DFT results

compound & symmetry & functional & result \\
\hline
Fe1 Mg1 Ni1 Se4 Sn1 & P$\bar{4}$m2 & r²SCAN+rVV10 & average volume per atom 21.7 A^3/atom \\
Mn3Co & Cmcm & r2SCAN & total magnetic moment per atom 1.12 μB/atom \\
As2 Ba2 Ni1 & Immm & r2SCAN & average volume per atom 26.4 A^3/atom \\
L12 Co$_{3}$Pt(110) surface & - & r2SCAN & surface energy per unit area 2.39 J m-2 \\
CoRu3 & P-3m1 & r2SCAN & average volume per atom 12.9 A^3/atom \\
YAl4N5 & P21 & r2SCAN & enthalpy of formation -1.60 eV/atom \\
Al5 Mg1 Ni1 & P2/m & r2SCAN & density 3.20 g/cm^3; E$_{hull}$ (compound itself excluded from the hull) 20 meV per atom; cohesive energy per atom 3.70 eV/atom; electronic density of states at the Fermi level N(E$_{F}$) 0.27 per eV per atom \\
Ga1 Mg1 N3 Zn2 & R3m & HSE06 & computed minimum direct band gap 1.44 eV \\